Task: estimate the GGA-PBEsol result for Cd substituting for Cu in LiCu2Si [Fm-3m] (1 in 16) (remark: doubtful).
Answer: substitution energy 1.16 eV

Q: What does GGA-PBEsol give for Pt at the Ru position (Pt(Ru)) in VRuCoSi3 [R3m, no. 160] (on 1 of 4 sublattice sites)?
A: The substitution energy is -0.76 eV.

Q: What does r²SCAN give for Ir at the Zr position (Ir(Zr)) in ZrS [P4/nmm, no. 129] (on 1 of 16 sublattice sites) (remark: doubtful: the cells may differ in a second way, such as a distortion that only some of them made, so their differences needn't come from the stated change)?
A: The substitution energy is 1.94 eV.

Task: estimate the PET-OMAD-S (machine-learned potential) result for Cd at the Si position (Cd(Si)) in Ti5Si3 [P6_3/mcm, no. 193] (on 1 of 12 sublattice sites).
Answer: substitution energy 2.93 eV

Task: estimate the MACE-MPA-0 (machine-learned potential) result for Cd at the Al position (Cd(Al)) (next to 4 Sb) in In4Al3As2Sb5 [Cm, no. 8] (on 1 of 9 sublattice sites).
Answer: substitution energy 0.26 eV

Q: What does PET-OMat-S (machine-learned potential) give for C at the S position (C(S)) (site 4 of 5) in ZnS [Cm, no. 8] (on 1 of 20 sublattice sites)?
A: The substitution energy is 5.74 eV.

Task: estimate the r²SCAN result for Si substituting for As (site 1 of 3) in Y2IrNi3As4 [P-4m2] (1 in 16).
Answer: substitution energy -0.20 eV

Q: What does HSE give for As at the Te position (As(Te)) (site 4 of 4) in ordered CdS0.2Te0.8 [Cm, no. 8] (on 1 of 12 sublattice sites) (remark: doubtful: it includes the strain energy of another functional's geometry)?
A: The substitution energy is 1.99 eV.

Task: estimate the r2SCAN+SOC result for Ta at the Ti position (Ta(Ti)) in Ti2VMo2 [R-3m, no. 166] (on 1 of 14 sublattice sites).
Answer: substitution energy 0.02 eV

Task: estimate the AM05 result for Ag substituting for Mg in geikielite (MgTiO3) [R-3] (1 in 8) (remark: doubtful: it includes the strain energy of another functional's geometry).
Answer: substitution energy 6.49 eV

Q: What does vdW-DF2 give for Cd at the Hg position (Cd(Hg)) in CuHgF5 [C2/m, no. 12] (on 1 of 4 sublattice sites) (remark: doubtful: it includes the strain energy of another functional's geometry)?
A: The substitution energy is -2.60 eV.

Q: What does HSE give for Te at the Se position (Te(Se)) in Hf6CoSe2 [P31m, no. 157] (on 1 of 6 sublattice sites)?
A: The substitution energy is 0.72 eV.

Q: What does r2SCAN+D3(BJ) give for Sn at the Al position (Sn(Al)) in Cu2GaAlTe4 [I-4, no. 82] (on 1 of 4 sublattice sites) (remark: doubtful: it includes the strain energy of another functional's geometry)?
A: The substitution energy is 1.62 eV.

Q: What does BEEF-vdW give for Mo at the Zr position (Mo(Zr)) in ZrNbRu2 [P4/mmm, no. 123] (on 1 of 8 sublattice sites) (remark: doubtful: it includes the strain energy of another functional's geometry)?
A: The substitution energy is 1.20 eV.

Task: estimate the GGA-PBEsol result for Bi at the Cd position (Bi(Cd)) (site 2 of 3) in Cd2HgS3 [P1, no. 1] (on 1 of 12 sublattice sites).
Answer: substitution energy 1.88 eV

Q: What does GGA-PBEsol give for Al at the Zn position (Al(Zn)) in Mg2ZnO3 [P-3m1, no. 164] (on 1 of 4 sublattice sites)?
A: The substitution energy is -0.93 eV.

Q: What does r2SCAN+D4 give for Se substituting for Cl in ZnN4H8Cl2 [C2/m] (1 in 6)?
A: The substitution energy is 3.21 eV.

Q: What does GGA-PBEsol give for Lu at the Ta position (Lu(Ta)) in rhombohedral Ba2BiTaO6 (on 1 of 4 sublattice sites) (remark: doubtful)?
A: The substitution energy is 2.36 eV.

Task: estimate the HSE06+D3(BJ) result for P at the S position (P(S)) (site 3 of 3) in Sn4S3Se3Te2 [Pm, no. 6] (on 1 of 6 sublattice sites).
Answer: substitution energy 1.45 eV

Task: estimate the optB86b-vdW result for vanadium at the Ti position in TiCo4Au [F-43m, no. 216] (on 1 of 4 sublattice sites) (remark: doubtful: it includes the strain energy of another functional's geometry).
Answer: substitution energy 1.22 eV

Q: What does HSE give for C at the O position (C(O)) (5-fold site) in Ca2SnO4 [Pbam, no. 55] (on 1 of 32 sublattice sites) (remark: doubtful: it includes the strain energy of another functional's geometry)?
A: The substitution energy is 8.79 eV.

Q: What does optPBE-vdW give for F at the O position (F(O)) in PbFCl-type EuOCl [P4/nmm, no. 129] (on 1 of 8 sublattice sites) (remark: doubtful: it includes the strain energy of another functional's geometry)?
A: The substitution energy is -2.43 eV.

Q: What does MACE-MPA-0 (machine-learned potential) give for Fe at the Ni position (Fe(Ni)) in MnRh4NiGa2 [P4/mmm, no. 123] (on 1 of 4 sublattice sites)?
A: The substitution energy is -0.45 eV.

Q: What does HSE give for Ag at the Ge position (Ag(Ge)) in chalcopyrite CdGeAs2 [I-42d, no. 122] (on 1 of 8 sublattice sites) (remark: doubtful: it includes the strain energy of another functional's geometry)?
A: The substitution energy is 2.57 eV.